α-cristobalite SiO2(101) with 4.9 F per nm², ligand transfer F* + Al(CH3)3 → CH3* + AlF(CH3)2, which hands CH3 to a top Si atom (originally bonded to 3 O and 1 F), 1.63 nm² cell by HSE06-D3(BJ)//r2SCAN+rVV10 (remark: r2SCAN+rVV10 missed its lab check on barriers; a higher saddle may lie on the way) -> activation barrier relative to the adsorbed state 0.62 eV, TS energy relative to separated reactants 0.13 eV, reverse activation energy from the adsorbed products 1.54 eV, effective activation energy Ea,eff (largest uphill climb from any state to a later one, desorption included) 0.64 eV
hydrogenated amorphous silicon carbonitride (SiCN:H) with 39% H (modelled as Si36N22C28H54), reaction Si-N + HCl → Si-Cl + H-N of one molecule with one Si-N bond, mean over 3 typical bonds by r2SCAN on r2SCAN+rVV10 geometries (remark: barely checked against measurements; the glass is a bond-switching model; probably about 0.2 eV too low, to judge by coupled cluster on molecules; many such bonds gave no path; at some sites a higher saddle may lie on the way; at some sites the molecule is no longer intact at the start) -> ETS − E(lowest state of the molecule beside the bond) 1.07 eV
4H-SiC(0001) with each outermost Si atom capped by a single OH, reaction O-H* + MoOCl4 → O-MoOCl3* + HCl, 0.98 nm² cell by rev-vdW-DF2//r2SCAN+rVV10 (remark: r2SCAN+rVV10 missed its lab check on barriers; a higher saddle may lie on the way; an electron probably moves on adsorption; on the hexagonally stacked one of this polytype's two terraces) -> activation energy from the adsorbed state 1.19 eV
clean Si(111)-2×2 with adatoms, reaction SiHCl3(g) → SiCl3* + H* (dissociative adsorption; SiCl3 goes to the Si rest atom and H to the Si adatom) at an adatom and the nearest rest atom (bare Si and bare Si), 1.54 nm² cell by HSE06-D3(BJ)//r2SCAN+rVV10 (remark: r2SCAN+rVV10 missed its lab check on barriers; a barrierless path may exist) -> energy barrier relative to the adsorbed reactants 0.35 eV, ETS relative to the separated reactants -0.25 eV, barrier ΔE‡ to the back reaction 2.25 eV, overall kinetic barrier (largest E_later − E_earlier over all pairs of states) 0.35 eV
β-Si3N4(0001) with 6.0 OH and 6.0 NH per nm², carrying the product of O-H* + MoO2(acac)2 → O-MoO2(acac)* + Hacac, reaction MoO2(acac)* + H2 → MoHO2* + Hacac, 1.50 nm² cell by ωB97M-V//r2SCAN+rVV10 (remark: not checked against measurements; the slab has a lower form) -> activation energy from the adsorbed state 1.40 eV, TS energy relative to separated reactants 1.36 eV, energy of the adsorbed products relative to the separated reactants 0.88 eV, reaction energy from the separated reactants to the separated products 1.71 eV, desorption energy of the gaseous by-product 0.83 eV
clean (0001) surface of Ru, reaction TaCl5 → TaCl4* + Cl* (dissociative adsorption), 1.01 nm² cell by RPBE//r2SCAN+rVV10 (remark: r2SCAN+rVV10 missed its lab check on barriers) -> activation barrier relative to the adsorbed state 0.13 eV, transition state energy with respect to the isolated reactants -1.12 eV, ΔE‡_rev -0.03 eV, overall kinetic barrier (largest cumulative energy climb between any state and a later one) 0.16 eV
hydroxylated wz-ZnO(0001) with 5.6 bridging OH per nm², reaction O-H* + SnMe4 → O-SnMe3* + CH4 (first ligand exchange), 1.08 nm² cell by ωB97M-V//r2SCAN+rVV10 (remark: r2SCAN+rVV10 missed its lab check on barriers; the polar slab has an unscreened field) -> activation barrier relative to the adsorbed state 0.76 eV, transition state energy with respect to the isolated reactants 0.13 eV, reverse activation energy from the adsorbed products 1.31 eV, maximum uphill energy along the full pathway through desorption, from any state to any later one 0.76 eV
pristine GaAs(001) c(4×4)β, reaction AsH3(g) → AsH2* + H* (dissociative adsorption) at the two atoms of one dimer (bare As and bare As), the dimer is the middle one of its block, 1.28 nm² cell by HSE06-D3(BJ)//r2SCAN+rVV10 (remark: r2SCAN+rVV10 missed its lab check on barriers) -> activation barrier relative to the adsorbed state 1.76 eV, transition state energy with respect to the isolated reactants 1.33 eV, overall kinetic barrier (largest cumulative energy climb between any state and a later one) 1.76 eV
amorphous Al2O3 with 7.2 OH/nm², reaction HfCl4 → HfCl3* + Cl*, 1.11 nm² cell by optB88-vdW//r2SCAN+rVV10 (remark: r2SCAN+rVV10 missed its lab check on barriers; includes a surface proton's move; one patch of a glass that a learned potential made; other bonds change too; the slab has a lower form) -> activation energy from the adsorbed state 0.12 eV
bare Mo(110), reaction SiMe2(C2H4CF3)(NMe2) → C7H15F3NSi* + H* (by C-H scission; SiMe2(C2H4CF3)(NMe2) = (dimethylamino)dimethyl(3,3,3-trifluoropropyl)silane), 1.12 nm² cell by RPBE//r2SCAN+rVV10 (remark: r2SCAN+rVV10 missed its lab check on barriers) -> activation energy from the adsorbed state 0.64 eV, TS energy relative to separated reactants 1.34 eV
amorphous InGaZnO4 with 6.9 OH/nm², reaction O-BCl2* + H2O → O-BCl(OH)* + HCl (co-reactant's ligand exchange; following O-H* + BCl3 → O-BCl2* + HCl; the grafted B is bonded to one O and one OH of the surface), 1.16 nm² cell by r2SCAN+rVV10 (remark: this method missed its lab check on barriers; one patch of a glass that a learned potential made; the barrier may be largely the molecule's release from another site; the saddle covers only part of the step; the saddle may be that of another motion) -> activation barrier relative to the adsorbed state 0.57 eV, transition state energy with respect to the isolated reactants -0.54 eV, maximum uphill energy along the full pathway through desorption, from any state to any later one 1.12 eV
fluorinated bixbyite In2O3(111), with 3.4 F per nm², ligand transfer F* + HI → I* + HF, which hands I to a top In atom (originally bonded to 3 O and 3 F), 1.78 nm² cell by RPBE//r2SCAN+rVV10 (remark: r2SCAN+rVV10 missed its lab check on barriers) -> activation barrier relative to the adsorbed state 0.68 eV, TS energy relative to separated reactants 0.83 eV, reverse activation energy from the adsorbed products 1.67 eV, effective activation energy Ea,eff (largest uphill climb from any state to a later one, desorption included) 0.83 eV
clean Si(001)-(2×1), reaction PH3(g) → PH2* + H* (dissociative adsorption) at neighbouring atoms of two dimers in one row (bare Ge and bare Ge), 2.36 nm² cell by r2SCAN+rVV10 (remark: this method missed its lab check on barriers; a higher saddle may lie on the way; the adsorbed state is at another site; the path was followed in a higher electronic state) -> activation barrier relative to the adsorbed state 1.05 eV
bare copper(111), reaction SiMe3Cl → C3H8ClSi* + H* (by C-H scission; SiMe3Cl = chlorotrimethylsilane), 0.88 nm² cell by r2SCAN+rVV10 (remark: this method missed its lab check on barriers) -> activation energy from the adsorbed state 1.36 eV, TS energy relative to separated reactants 0.79 eV
amorphous HfO2 with 6.7 OH/nm², reaction Hacac → acac* + H* (by O-H scission; Hacac = acetylacetone (enol)), 1.19 nm² cell by ωB97M-V//r2SCAN+rVV10 (remark: r2SCAN+rVV10 missed its lab check on barriers; one patch of a glass that a learned potential made) -> activation energy from the adsorbed state 0.35 eV, TS energy relative to separated reactants -1.17 eV
dimerized Ge(100)-(2×1) with one terminal Ge-H bond per dimer atom, etch step (*Ge)2(*GeH)GeH + HF(g) → (*Ge)2GeHF + *GeH2 (HF breaking the Ge-Ge dimer bond), 1.28 nm² cell by RPBE//r2SCAN+rVV10 (remark: r2SCAN+rVV10 missed its lab check on barriers) -> activation barrier relative to the adsorbed reactants 1.31 eV, barrier height relative to the separated reactants 1.33 eV, backward activation energy Ea,b 1.31 eV
clean Si(001)-2×1, with its top layer of Ge, reaction In (second layer) + Ge (top layer) → In (top layer) + Ge (second layer) (direct exchange between the top two layers; the two bonded atoms swap places directly, with no adatom or vacancy to help), 2.36 nm² cell by r2SCAN+rVV10 (remark: not checked against measurements) -> energy barrier 0.77 eV, ΔE‡_rev 1.48 eV
bare tungsten(110), reaction SiH(NMe2)3 → SiH(NMe2)2* + NMe2* (SiH(NMe2)3 = tris(dimethylamino)silane), 1.13 nm² cell by optB88-vdW//r2SCAN+rVV10 (remark: r2SCAN+rVV10 missed its lab check on barriers) -> activation energy from the adsorbed state 0.20 eV, TS energy relative to separated reactants -1.62 eV
amorphous Ta2O5 with 4.7 OH/nm², reaction Mo(PhEt)2 → Mo(PhEt)* + PhEt (Mo(PhEt)2 = bis(ethylbenzene)molybdenum), 1.27 nm² cell by optB88-vdW//r2SCAN+rVV10 (remark: r2SCAN+rVV10 missed its lab check on barriers; a lower path may exist; crowded by its periodic images; from a constrained structure, not a true saddle; one patch of a glass that a learned potential made; the slab has a lower form) -> activation energy from the adsorbed state 2.39 eV
otherwise clean Ge0.875Sn0.125(001)-2×1, strained to the lattice of Ge (−1.9%), reaction H* + H* → H2(g) (recombinative desorption) at neighbouring atoms of two dimers in one row (Ge-H and Ge-H), 2.56 nm² cell by r2SCAN+rVV10 (remark: this method missed its lab check on barriers; a state with two lone dangling bonds may have a lower, spin-polarized form; one random arrangement of the alloy) -> energy barrier 1.35 eV, reverse activation energy from the adsorbed products 0.35 eV
TiN (100), bare, reaction Mo(PhEt)2 → Mo(PhEt)* + PhEt* (Mo(PhEt)2 = bis(ethylbenzene)molybdenum) at a full inhibitor layer of aniline (bound by aniline → C6H6N* + ½ H2; 4.5 per nm²), 1.78 nm² cell by optB88-vdW//r2SCAN+rVV10 (remark: not checked against measurements; a surface atom is drawn up, over an unknown barrier; from a constrained structure, not a true saddle; its electronic state is in doubt) -> activation energy from the adsorbed state 5.58 eV
clean AlN(0001)-2×2 with Al adatoms, reaction N2H4(g) → N2H3* + H* (dissociative adsorption; N2H3 goes to the Al rest atom and H to the Al adatom) at an adatom and the nearest rest atom (bare Al and bare Al), 1.00 nm² cell by HSE06-D3(BJ)//r2SCAN+rVV10 (remark: r2SCAN+rVV10 missed its lab check on barriers) -> activation barrier relative to the adsorbed state 0.85 eV, transition state energy with respect to the isolated reactants -1.32 eV, ΔE‡_rev 1.22 eV
hydroxylated m-ZrO2(001), OH_br density = 7.5 nm⁻² (br = bridging), reaction O-H* + Ti(OiPr)4 → O-Ti(OiPr)3* + iPrOH (first ligand exchange), 1.07 nm² cell by rev-vdW-DF2//r2SCAN+rVV10 (remark: r2SCAN+rVV10 missed its lab check on barriers; crowded by its periodic images) -> activation barrier relative to the adsorbed state 0.14 eV, transition state energy with respect to the isolated reactants -1.79 eV, reverse activation energy from the adsorbed products 0.01 eV
clean Ge(001)-(2×1), reaction N (adatom) + Ge (top layer) → N (top layer) + Ge (adatom) (an adatom's exchange into the top layer), 2.56 nm² cell by rev-vdW-DF2//r2SCAN+rVV10 (remark: not checked against measurements; its electronic state is in doubt) -> barrier height with respect to an intermediate 0.16 eV, ΔE‡_rev (referenced to an intermediate) 0.44 eV, overall kinetic barrier (largest cumulative energy climb between any state and a later one) 0.37 eV
bare C54-TiSi2(001), reaction C4H10O3P* → C4H10O2P* + O* at a full inhibitor layer of butylphosphonic acid (bound by BuPO3H2 → PC4H10O3* + H*; 3.8 per nm²), 1.57 nm² cell by optB88-vdW//r2SCAN+rVV10 (remark: r2SCAN+rVV10 missed its lab check on layers' densities and losses; a higher saddle may lie on the way; the slab has a lower form) -> energy barrier 1.61 eV
hydrogen-terminated GaN(0001) surface, reaction H* + H* → H2(g) (recombinative desorption) at two neighbouring top atoms (In-H and Ga-H), H on three top atoms in four, 1.05 nm² cell by rev-vdW-DF2//r2SCAN+rVV10 (remark: r2SCAN+rVV10 missed its lab check on barriers) -> energy barrier 1.26 eV, reverse activation energy from the adsorbed products 0.15 eV, maximum uphill energy along the full pathway through desorption, from any state to any later one 1.26 eV
amorphous SiBCN with 8 at.% H (Si28B24N54C8H10 model), reaction B-N + H2 → B-H + H-N of one molecule with one B-N bond, at the bond with the lowest transition state found by rev-vdW-DF2 on r2SCAN+rVV10 geometries (remark: barely checked against measurements; the glass is a bond-switching model; this glass's gap and easiest reactions may be those of defects; probably about 0.2 eV too low, to judge by coupled cluster on molecules) -> ETS − E(lowest state of the molecule beside the bond) 0.84 eV
Si27C18O45H54 model of porous organosilicate glass (SiCOH) with two methyls for every three silicon atoms, reaction Si-CH3 + NH3 → Si-NH2 + CH4 of one molecule with one Si-CH3 bond, at the bond with the lowest transition state found by r2SCAN+rVV10 (remark: barely checked against measurements; the glass is a bond-switching model; probably about 0.2 eV too low, to judge by coupled cluster on molecules) -> ETS − E(lowest state of the molecule beside the bond) 2.32 eV
H-terminated Si0.75Ge0.25(001)-(2×1) apart from the reaction site, reaction SiH2Cl2(g) → SiH2Cl* + Cl* (dissociative adsorption) at the two atoms of one dimer (bare Si and bare Si), 2.41 nm² cell by RPBE//r2SCAN+rVV10 (remark: r2SCAN+rVV10 missed its lab check on barriers; one random arrangement of the alloy) -> activation barrier relative to the adsorbed state 0.08 eV, transition state energy with respect to the isolated reactants 0.20 eV, ΔE‡_rev 1.85 eV, overall kinetic barrier (largest cumulative energy climb between any state and a later one) 0.20 eV